crystal; space group; system; experimental value; method; remark; result
WCo3PtFe3; P-4m2; -; -; MACE-MPA-0 (machine-learned potential); -; "shear modulus (Hill average) 79.42 GPa; Young's modulus (Hill average) 209.4 GPa; elastic constant C11 241.0 GPa; elastic constant C12 180.3 GPa; elastic constant C13 154.0 GPa; elastic constant C33 272.9 GPa"
O6Pb2TaTi; P4/mmm; -; -; SevenNet-0 (machine-learned potential); -; "shear modulus (Hill average) 67.65 GPa; Young's modulus (Hill average) 178.4 GPa; elastic constant C11 303.9 GPa; elastic constant C12 103.4 GPa; elastic constant C13 101.9 GPa; elastic constant C33 257.9 GPa"
ScZn4; I4/mmm; -; -; PET-MAD-S 1.6 (machine-learned potential); -; "shear modulus (Hill average) 29.15 GPa; Young's modulus (Hill average) 77.84 GPa; Poisson's ratio (Hill average) 0.335; longitudinal speed of sound in a polycrystal 4.282 km/s; transverse speed of sound in a polycrystal 2.133 km/s; elastic Debye temperature 283.4 K"
BaMgSi; P4/nmm; -; -; PET-OMAD-S (machine-learned potential); -; "shear modulus (Hill average) 23.23 GPa; Young's modulus (Hill average) 56.40 GPa; elastic constant C11 75.90 GPa; elastic constant C12 4.98 GPa; elastic constant C13 19.62 GPa; elastic constant C33 55.84 GPa"
zinc-blende Si0.5Ge0.5; F-43m; -; -; SevenNet-l3i5 (machine-learned potential); -; "shear modulus (Hill average) 39.86 GPa; Young's modulus (Hill average) 102.4 GPa; energy relative to the wurtzite structure -14.68 meV/atom; Poisson's ratio (Hill average) 0.284; Vickers hardness (empirical estimate) 6.019 GPa; longitudinal speed of sound in a polycrystal 5.882 km/s"
ordered Cd0.25Zn0.75O; Cm; -; -; MACE-MPA-0 (machine-learned potential); -; "shear modulus (Hill average) 31.17 GPa; Young's modulus (Hill average) 85.67 GPa; Poisson's ratio (Hill average) 0.374; longitudinal speed of sound in a polycrystal 5.195 km/s; transverse speed of sound in a polycrystal 2.329 km/s; elastic Debye temperature 328.9 K"
Co7NiTa4; C2/m; -; -; EAM (force field); -; "shear modulus (Hill average) 70.79 GPa; Young's modulus (Hill average) 188.9 GPa; Poisson's ratio (Hill average) 0.334; longitudinal speed of sound in a polycrystal 4.721 km/s; transverse speed of sound in a polycrystal 2.357 km/s; elastic Debye temperature 335.0 K"
wurtzite ZnSe; P63mc; -; ZnSe (F-43m): shear modulus = 29 GPa (polycrystal, 298 K), Young's modulus = 70.3 GPa; MACE-MPA-0+D3(BJ) (machine-learned potential); -; "shear modulus (Hill average) 26.15 GPa; Young's modulus (Hill average) 69.37 GPa; elastic constant C11 101.3 GPa; elastic constant C12 54.55 GPa; elastic constant C13 40.05 GPa; elastic constant C33 128.3 GPa"
alpha-divanadium pentoxide; Pmmn; -; -; r2SCAN meta-GGA; -; "shear modulus (Hill average) 34.91 GPa; Young's modulus (Hill average) 88.96 GPa; Poisson's ratio (Hill average) 0.274; longitudinal speed of sound in a polycrystal 5.757 km/s; transverse speed of sound in a polycrystal 3.211 km/s"
ZnO; R-3m; on the lattice of NiO; "unstrained ZnO (P63mc): shear modulus = 44.2 GPa, Young's modulus = 123.5 GPa (ceramic, pore-free); unstrained ZnO (wurtzite, P63mc): Poisson's ratio = 0.357 (single crystal, 293 K, Hill average from single-crystal constants, ultrasonic pulse)"; MACE-MPA-0 (machine-learned potential); -; "shear modulus (Hill average) 81.05 GPa; Young's modulus (Hill average) 218.5 GPa; elastic constant C11 335.4 GPa; elastic constant C12 192.1 GPa; elastic constant C44 88.00 GPa; Poisson's ratio (Hill average) 0.348"
wurtzite boron nitride; -; -; "BN (cubic (c-BN), F-43m): shear modulus = 405 GPa; BN (hexagonal, P63/mmc): Young's modulus = 33.8 GPa (ceramic, 298 K, hot-pressed, perpendicular to pressing direction)"; PBE+D3(BJ); -; "shear modulus (Hill average) 393.3 GPa; Young's modulus (Hill average) 879.2 GPa; elastic constant C11 952.5 GPa; elastic constant C12 134.6 GPa; elastic constant C13 56.51 GPa"
NaInW2O8; P2; -; -; PET-OMAD-S+D3(BJ) (machine-learned potential); -; "shear modulus (Hill average) 44.95 GPa; Young's modulus (Hill average) 119.8 GPa; Poisson's ratio (Hill average) 0.333; longitudinal speed of sound in a polycrystal 4.948 km/s; transverse speed of sound in a polycrystal 2.475 km/s; elastic Debye temperature 361.6 K"
Cu2MgSe2; P-4m2; -; -; DFT (PBE); doubtful; "shear modulus (Hill average) 20.22 GPa; Young's modulus (Hill average) 54.37 GPa; elastic constant C11 91.58 GPa; elastic constant C12 42.27 GPa; elastic constant C13 46.93 GPa; elastic constant C33 71.16 GPa"
ReS8Sn2W; Pmm2; -; -; PET-OMat-S (machine-learned potential); -; "shear modulus (Hill average) 16.73 GPa; Young's modulus (Hill average) 43.90 GPa; Poisson's ratio (Hill average) 0.312; longitudinal speed of sound in a polycrystal 3.310 km/s; transverse speed of sound in a polycrystal 1.730 km/s; elastic Debye temperature 207.6 K"
tungstia; P4/nmm; -; -; PET-MAD-S 1.6 (machine-learned potential); -; "shear modulus (Hill average) 85.62 GPa; Young's modulus (Hill average) 215.0 GPa; elastic constant C11 308.7 GPa; elastic constant C12 168.5 GPa; elastic constant C13 82.61 GPa; elastic constant C33 156.8 GPa"
ordered Ga0.5Al0.5As; Pmc21; -; -; PET-OMat-S (machine-learned potential); -; "shear modulus (Hill average) 39.35 GPa; Young's modulus (Hill average) 97.79 GPa"
PbSi14Sn; P-42m; -; -; DFT (PBEsol); doubtful; "shear modulus (Hill average) 45.07 GPa; Young's modulus (Hill average) 114.3 GPa; elastic constant C11 130.1 GPa; elastic constant C12 58.41 GPa; elastic constant C13 57.78 GPa; elastic constant C33 130.6 GPa"
Ti3Nb2CN4; R3m; -; -; PET-OMAD-S (machine-learned potential); -; "shear modulus (Hill average) 152.1 GPa; Young's modulus (Hill average) 384.5 GPa; elastic constant C11 460.6 GPa; elastic constant C12 139.0 GPa; elastic constant C13 205.8 GPa; elastic constant C33 426.4 GPa"
diamond (carbon); -; -; shear modulus = 540 GPa (diamond), Young's modulus = 1000 GPa (diamond), C11 = 1079 GPa (cubic, single crystal), C12 = 125.2 GPa (diamond), C44 = 574 GPa (diamond, single crystal, 300 K, inelastic X-ray scattering), Poisson's ratio = 0.07 (diamond, indenter); SevenNet-0 (machine-learned potential); -; "shear modulus (Hill average) 274.3 GPa; Young's modulus (Hill average) 667.3 GPa; elastic constant C11 642.4 GPa; elastic constant C12 266.5 GPa; elastic constant C44 353.5 GPa; Poisson's ratio (Hill average) 0.216"
CsCl-type MgRh; Pm-3m; -; -; MACE-MPA-0 (machine-learned potential); -; "shear modulus (Hill average) 57.23 GPa; Young's modulus (Hill average) 145.7 GPa; elastic constant C11 162.8 GPa; elastic constant C12 78.62 GPa; elastic constant C44 70.28 GPa; Poisson's ratio (Hill average) 0.273"
NiPd5Ge2Si; Pm; -; -; MACE-MPA-0 (machine-learned potential); -; "shear modulus (Hill average) 34.94 GPa; Young's modulus (Hill average) 96.49 GPa"
InGaSb2; Ima2; -; -; PET-MAD-S 1.6 (machine-learned potential); -; "shear modulus (Hill average) 23.69 GPa; Young's modulus (Hill average) 60.28 GPa; highest zone-centre vibration of the computed cell 203.7 cm⁻¹; energy relative to the R3m order -2.327 meV/atom; Poisson's ratio (Hill average) 0.272; Vickers hardness (empirical estimate) 3.577 GPa"
Cd2TiO4; Pbam; -; -; SevenNet-l3i5 (machine-learned potential); -; "shear modulus (Hill average) 45.68 GPa; Young's modulus (Hill average) 124.1 GPa"
N2Nb3O3; Cmc21; -; -; MACE-MPA-0 (machine-learned potential); doubtful: it relaxed to a cell whose proportions differ from the given one's by over 8%; "shear modulus (Hill average) 37.94 GPa; Young's modulus (Hill average) 104.3 GPa"